Simulation summary

With HSE06, we obtain for the (100) surface of AgIn8 (space group I4/mmm) (9.8 Å film) (remark: doubtful: it includes the strain energy of another functional's geometry) a specific surface energy of 0.4 J m⁻².
Calculations on the (11-20) surface of Ba2SeTe (space group R-3m) (19.0 Å film) with PBEsol+D3 (remark: doubtful: it includes the strain energy of another functional's geometry) yield a specific surface energy of 0.7 J m⁻².
Calculations on the (10-10) surface of Ti3In3Al2 (space group P-62m) (6.4 Å film) with r²SCAN+rVV10 yield a specific surface energy of 1.6 J m⁻².
Calculations on the (111) surface of UN2 (space group Fm-3m) (12.1 Å film) with PET-OMat-S (machine-learned potential) yield a specific surface energy of 1.0 J m⁻².
With MACE-MPA-0 (machine-learned potential), we obtain for the (110) surface of MgScRhZn (space group F-43m) (4.5 Å film) a specific surface energy of 1.0 J m⁻².
Calculations on the Heusler MgNi<sub>2</sub>In (110) surface (4.3 Å slab) with PBEsol yield a specific surface energy of 1.2 J m⁻².
With LDA, we obtain for the cubic Al1 Ni1 Pd1 Rh1 (110) surface (space group F-43m) (8.4 Å slab) (remark: doubtful: it includes the strain energy of another functional's geometry) a specific surface energy of 2.1 J m⁻².
Calculations on the trigonal Au1 Bi1 Cu1 In1 (11-20) surface (space group P3m1) (6.5 Å slab) with r²SCAN+SOC (remark: doubtful: it includes the strain energy of another functional's geometry) yield a specific surface energy of 0.7 J m⁻².